Crystal  Symmetry  System  Theory  Remark  Result  observed
(110) zincblende CdSe surface  -  6.6 Å film  DFT-PBEsol  -  conduction band minimum below the vacuum level 4.15 eV  CdSe (P63mc): electron affinity = 4.95 eV (approximate value)
Ga5BP6  P3m1  -  DFT-r2SCAN  -  lattice constant a 3.741 Å; length of lattice vector c 18.63 Å  -
TaSiC2  P3m1  As substituting for C (site 4 of 6), 1 in 18  DFT-PBE  -  N(E) within ~0.4 eV of E_F 0.367 states/eV per atom  -
(11-20) ordered Si0.5Ge0.5 surface  R-3m  5.9 Å film, hydrogen-capped  DFT (LDA)  -  E_vac − E_VBM 4.83 eV  -
Na3AsS4  I-43m  Sn replacing As (Sn_As), 1 in 4  DFT-PBEsol  -  energy of substitution 0.36 eV  -
magnesium iron fluoride (MgFeF4)  Cmmm  (100) face, 6.7 Å film  DFT-PBEsol  -  surface formation energy 0.48 J m⁻²  -
InGaZnO4  R3m  Cd substituting for Ga, 1 in 4  SevenNet-l3i5+D3(BJ) (machine-learned potential)  -  energy of substitution 3.55 eV  -
Sn4Se7S  P1  -  DFT-r2SCAN  -  enthalpy of formation -0.40 eV atom⁻¹  -
HfTi2Nb3C5N  Cm  -  PW91  -  N(E) within ~0.4 eV of E_F 0.297 states/eV per atom  -
MoReS3Se  P3m1  Sb replacing Se (Sb_Se), 1 in 4  optB88-vdW  doubtful: the cells may differ in a second way, such as a distortion that only some of them made, so their differences needn't come from the stated change  N(E) within ~0.4 eV of E_F 0.265 states/eV per atom  -
cuprite (Cu2O)  -  (111) face, 12.2 Å film  DFT-HSE06  -  calculated energy band gap 1.81 eV  bulk Cu2O (cuprite, Pn-3m): band gap = 2.0 eV
TaNbVN3  P3m1  neutral Nb-on-V antisite, 24-atom cell, from the pure elements  DFT-PBE  doubtful: it includes the strain energy of another functional's geometry  energy of formation 0.22 eV  -
ZrTi2NbN4  R3m  (11-20) surface, 6.1 Å film  DFT-PBEsol  -  N(E) within ~0.2 eV of E_F 0.529 states/eV per atom  -
HfTa2C3  P-3m1  neutral Ta vacancy, 24-atom cell  DFT-PBE  -  N(E) within ~0.4 eV of E_F 0.252 states/eV per atom  -
nickel sulfide (Ni3S2)  -  (10-11)-oriented slab, about 8 Å thick, with V for the outermost Ni  DFT-PBE  -  work function φ 3.74 eV  -
ordered In0.4Al0.6As  R3m  -  DFT-PBEsol  -  elastic stiffness constant C13 35.73 GPa; elastic stiffness constant C33 124.8 GPa; elastic stiffness constant C44 29.21 GPa; Voigt-Reuss-Hill Poisson ratio ν_VRH 0.280; hardness (Vickers, empirical estimate) 5.037 GPa; isotropic aggregate V_P 4.894 km s⁻¹  -
Co2NiSi6  P-3m1  (10-10) surface, 6.6 Å film  DFT-PBE  -  surface formation energy 1.80 J m⁻²  -
(10-10) WZ InAs surface  -  15.1 Å film  DFT-PBE  -  E_vac − E_VBM 4.84 eV  InAs (F-43m): ionisation energy = 5.31 eV (photothreshold)
intermetallic AlPb3  Pm-3m  -  DFT-PBEsol  -  modulus of rigidity (Hill average) 9.05 GPa; Young's modulus E in the Hill approximation 25.53 GPa; ω_max(Γ) of the simulation cell 102.6 cm-1; intraband plasma frequency ω_p (isotropic average) 8.598 eV; bulk resistivity × MFP, directional mean 8.407 10⁻¹⁶ Ω m²; Voigt-Reuss-Hill Poisson ratio ν_VRH 0.411  -
MoW5C3Si3  P31m  -  DFT-PBEsol  -  density 12.66 g/cc; average nearest-neighbour interatomic distance 2.282 Å; lattice constant a 5.139 Å; length of lattice vector c 6.508 Å; average nearest-neighbor distance around Mo (CN = 3) 2.220 Å; average nearest-neighbor distance around W (CN = 3) 2.204 Å  -
Pb2SeTe  P-1  neutral Pb-on-Se antisite, 32-atom cell  DFT (LDA)  -  M_tot per cell 0.000 μ_B; highest spin moment of any atom 0.000 μ_B  -
Mn2FeSSe2  P3m1  neutral Se monovacancy (V_Se) (next to 3 Fe and 3 Mn), 24-atom cell, from the pure elements  DFT-PBEsol  -  energy of formation 2.06 eV  -
gold selenide (AuSe)  C2/m  (010) face, 5.6 Å film  DFT-r2SCAN  doubtful: it includes the strain energy of another functional's geometry  surface formation energy 0.83 J m⁻²  -
intermetallic TiTaRu2  P4/mmm  -  DFT-PBEsol  -  lowest zone-center optical phonon frequency (negative if imaginary) 130.6 cm-1  -
zinc-blende InP  F-43m  -  MACE-MPA-0 (machine-learned potential)  -  enthalpy of formation -0.23 eV atom⁻¹  formation enthalpy = -22.3 kcal/mol, or -0.484 eV/atom (298 K)
AlGaBP3  Pm  -  DFT-PBE  -  density 3.163 g/cc; average nearest-neighbour interatomic distance 2.161 Å; lattice constant a 6.420 Å; b-axis length 3.635 Å; length of lattice vector c 9.022 Å; conventional unit cell angle β 91.47 °  -
ordered Hf0.5Zr0.5O2  Cmmm  Cu replacing Zr (Cu_Zr), 1 in 4  DFT-HSE06  doubtful: a hybrid seldom loses a moment, so this one has probably kept a false state from its start  calculated maximum bandgap in the neighbourhood of the Fermi energy 4.019 eV; calculated E_LUMO − E_HOMO 0.000 eV; M_tot per cell 0.012 μ_B; highest spin moment of any atom 0.061 μ_B  -
ordered BiSbSe0.5S1.5Te  Pm  2D form, 2 layers  HSE06@PBE  doubtful  E_vac − E_VBM 5.71 eV  -
Ruddlesden–Popper Ba3Zr2O7  -  neutral interstitial H (H_i), 24-atom cell  DFT-PBEsol  -  maximum change in position of a host atom 0.225 Å  -
intermetallic RhPt  R-3m  -  DFT-PBEsol  -  N(E) within ~0.4 eV of E_F 1.550 states/eV per atom  -
ordered Ge0.125Si0.875  Pm  -  WC  -  calculated maximum bandgap in the neighbourhood of the Fermi energy 0.251 eV; calculated E_LUMO − E_HOMO 0.251 eV  -
ruthenium boride (RuB2)  Pmmn  (100) face, 5.7 Å film  DFT-PBEsol  -  work function φ 5.14 eV  -